Calculated properties

When Ge solute atom at an Al lattice site near the I1 SF on (0001) of AlN [P6$_{3}$mc, #186] (net charge +1 e) is calculated with DFT-r2SCAN, the Bader charge of Ge at the site nearest the fault plane is 2.07 e, the d$_{min}$(Ge–X) at the site nearest the fault plane, X = any neighboring atom is 1.872 Å, the Bader charge on Ge in the bulk-like region far from the fault is 2.08 e and the nearest-neighbor distance of Ge far from the fault is 1.872 Å.
When one H2 molecule on free-standing monolayer h-BN with a triangular nine-atom hole (six B and three N) whose 9 rim atoms each carry one H (in its physisorption well) is calculated with r2SCAN+rVV10, the minimum distance between H of the molecule and B of the sheet is 3.23 Å, the H-H bond length in the molecule is 0.745 Å, the largest shift in position of a sheet atom is 0.02 Å and the net spin magnetisation is 0.00 μ_B.
When the product complex for the gas-phase ligand-exchange reaction InCl$_{3}$ + AlI$_{3}$ → InCl$_{2}$I + AlClI$_{2}$ (calculated as a singlet) is calculated with ωB97X-D3(BJ), the ΔS with respect to the free reactants at 298 K and 1 bar is -162.4 J/(mol K), the In–I distance for the extra bond between the two reactants is 2.74 Å, the MBO of the extra In–I bond between the two reactants is 0.65, the Cl–Al distance for the extra bond between the two reactants is 2.23 Å, the MBO of the extra Cl–Al bond between the two reactants is 0.81 and the sum of Hirshfeld charges on the atoms of the first reactant is -0.09 e.
When Ge_S in free-standing puckered monolayer GeS is calculated with dielectric-dependent range-separated hybrid r2SCAN (remark: a charge is only barely stable), the charge state with the lowest formation energy at midgap E$_{F}$ is 0.00 e, the stable charge state, max. is 1 e and the lowest thermodynamically stable charge state is -2 e.
When germanium-site erbium in rhombohedral GeTe is calculated with DD-RSH-CAM, the nearest-neighbour Er–Te distance, charge state +1 is 3.05 Å and the Er displacement from the ideal lattice site, charge state +1 is 0.32 Å.
We ran ωB97M-V//ωB97X-D3(BJ) on the gas-phase ion-pair formation e⁻ + W(CO)4(SMe2) → W(CO)3(SMe2)⁻ + CO⁺ + e⁻ (remark: not checked against measurements) and found that its 0 K thermochemical limit for the reaction is 14.91 eV.
We ran RPBE//rev-vdW-DF2 on the reaction Co(cyclo[CCHCHCHCH])(CO)2* → Co(CO)2* + cyclo[CCHCHCHCH]* on Co/Si-terminated CoSi(100) (remark: this method puts whole depositions too far uphill) and found that its energy of reaction with all species adsorbed separately is 0.20 eV.
When the removal of one surface atom as PH3(g) on InP(110) slab, initially bare, with H surface coverage of 4.1 atoms per square nanometre (lateral cell area of 1.47 nm²) is calculated with HSE06//r2SCAN+rVV10 (remark: not checked against measurements; an upper bound), the removal energy of the most easily removed site found, with surface species providing any ligands is 1.26 eV.
We ran r2SCAN+rVV10 on a free-standing (110) slab of monoclinic (P21/c) ZrO$_{2}$ with 8 cation layers (oxygen replaced with nitrogen on both faces, 1 × (3 out, 2 in) per face per 39 Å² cell) (remark: not checked against measurements) and found that its interlayer separation Δz between cation planes 1 and 2 (plane 1 at the surface, two-face average) is 1.464 Å, its interlayer separation Δz between cation planes 2 and 3 (plane 1 at the surface, two-face average) is 2.066 Å, its interlayer separation Δz between cation planes 3 and 4 (plane 1 at the surface, two-face average) is 1.558 Å and its interlayer separation Δz between cation planes 4 and 5 (plane 1 at the surface, two-face average) is 2.108 Å.
We ran B2GP-PLYP-D3(BJ)//ωB97X-D3(BJ) on the gas-phase dissociative electron attachment e⁻ + CBr2I2 → CBr2I + I⁻ (remark: not checked against measurements) and found that its 0 K thermochemical limit for the reaction is -1.23 eV.
When a complex of indium-site tungsten and a zinc vacancy in InGaZnO$_{4}$ [P2/m, #10] (Ga and Zn ordered in rows, charge +2, spin 1/2, on the In site with 6 O at a mean 2.19 Å, about C1 symmetry, nucleus: W with 7 O at 1.80 to 2.38 Å, part of the defect, 4.26 Å from the atom with the most spin) is calculated with DD-PBE0 on HSE06 geometries (remark: transition-metal guests' couplings missed their lab check; not fully relaxed; the isotropic part lacks core polarization), the anisotropic ¹⁸³W hyperfine coupling constant b (A∥ = a + 2b) is -0.05 MHz.
We ran ωB97M-V//ωB97X-D3(BJ) on the gas-phase dissociative ionization e⁻ + NbF4 → NbF3⁺ + F + 2 e⁻ (remark: not checked against measurements) and found that its 0 K thermochemical limit for the reaction is 14.02 eV.